Simulation summary

When nitrogen substituting for oxygen in amorphous InGaZnO₄ (O site with initial bond lengths O–In = 2.06, 2.21, 2.24 Å and O–Zn = 2.16 Å) is calculated with DFT-HSE06 (remark: a learned potential made the glass; not checked against measurements, and a related check on crystals missed; one site in one model; includes a lasting rearrangement of the glass), the reaction energy of filling the O vacancy (negative if favourable) (from ½N2, charge 0 when empty and -1 when filled, Fermi level at the conduction band minimum) is 0.61 eV and the reaction energy of filling the O vacancy (negative if favourable) (from ½N2, charge +2 when empty and -1 when filled, Fermi level at the conduction band minimum) is -0.42 eV.
When F on O's site in amorphous In-Ga-Zn oxide (In:Ga:Zn = 3:1:1) (at an O site originally bonded to Zn at 2.07 Å, In at 2.12 Å, In at 2.16 Å, In at 2.22 Å) is calculated with HSE06 (relaxed in HSE06) (remark: a learned potential made the glass; not checked against measurements; one site in one model), the reaction energy of filling the O vacancy (negative if favourable) (from ½F2, charge 0 when empty and +1 when filled, Fermi level at the conduction band minimum) is -4.69 eV and the reaction energy of filling the O vacancy (negative if favourable) (from ½F2, charge +2 when empty and +1 when filled, Fermi level at the conduction band minimum) is -4.81 eV.
We ran HSE06 (relaxed in HSE06) on F on O's site in amorphous In-Zn oxide (In:Zn = 1:2) (at an O site originally bonded to Zn at 1.99 Å, In at 2.17 Å, In at 2.19 Å, In at 2.35 Å) (remark: a learned potential made the glass; not checked against measurements; one site in one model) and found that its reaction energy of filling the O vacancy (negative if favourable) (from ½F2, charge +2 when empty and +1 when filled, Fermi level at the conduction band minimum) is -4.36 eV.
When the O-site N dopant in amorphous InGaZnO (In/Ga/Zn = 2/1/2) (O site, defect-free cell: d(O–Ga) = 1.94 Å, d(O–Zn) = 1.98, 1.99 Å, d(O–In) = 2.22 Å) is calculated with DFT-HSE06 (remark: a learned potential made the glass; not checked against measurements, and a related check on crystals missed; one site in one model), the reaction energy of filling the O vacancy (negative if favourable) (from ½N2, charge 0 when empty and -1 when filled, Fermi level at the conduction band minimum) is -0.19 eV and the reaction energy of filling the O vacancy (negative if favourable) (from ½N2, charge +2 when empty and -1 when filled, Fermi level at the conduction band minimum) is -0.33 eV.